Calculated properties

When Cd3InGaAs2Se2S (Cm) is calculated with r2SCAN, the net moment is 0.00 μB/atom.
When Lu2Co3Ni (P4_332) is calculated with r2SCAN, the net moment is 0.59 μB/atom.
When CaB2O4 (P-3c1) is calculated with r2SCAN, the net moment is 0.00 μB/atom.
We ran r2SCAN+U on Li2HfMoO6 (R3) and found that its net moment is 0.00 μB/atom.
We ran r2SCAN+U on Ca3Cu2O5 (Immm) and found that its net moment is 0.00 μB/atom.
When SrCuZnAl3 (P-6m2) is calculated with PBEsol, the net moment is 0.00 μB/atom.
When Cs2NaIrF6 (Fm-3m) is calculated with r2SCAN, the net moment is 0.00 μB/atom.
When LaN (I4mm) is calculated with r2SCAN, the net moment is 0.00 μB/atom.
We ran LDA on MgPdAs (F-43m) and found that its net moment is 0.00 μB/atom.
When MoTc4AlSi2 (I4/mcm) is calculated with r2SCAN, the net moment is 0.00 μB/atom.
We ran r2SCAN on CaLa3Te4 (Pm-3m) and found that its net moment is 0.00 μB/atom.
We ran r2SCAN on YbTe (P6_3/mmc) and found that its net moment is 0.00 μB/atom.